formula, symmetry, system, theory, remark, result
bixbyite In2O3, No. 206, "O_i defect, M_tot = 1 μ_B at q = -1, M_tot = 0 μ_B at q = -2", HISS, one charge is never the lowest (negative U); such values missed their lab check, vertical optical transition energy for electron ionization at q = -2 2.42 eV
amorphous In-Ga-Zn oxide (In:Ga:Zn = 1:1:4), -, "O atom (of a hydroxyl; neighbours Zn at 2.03 Å (which has 4 O), Zn at 2.05 Å (4 O), Zn at 2.10 Å (4 O); H at 1.003 Å; 1.0 Å from the defect) at interstitial H (charge -1; as a hydroxyl; nearest metals Zn at 2.5 Å, Zn at 2.5 Å, Zn at 2.5 Å, Zn at 2.6 Å and Zn at 3.1 Å)", LAK on r2SCAN geometries, "such values missed their lab check; a learned potential made the glass; metals trap two of the electrons, and in HSE06 such forms are almost never as stable as charge +1", ¹⁷O NMR quadrupolar coupling parameter C_Q -4.29 MHz; EFG asymmetry parameter η 0.42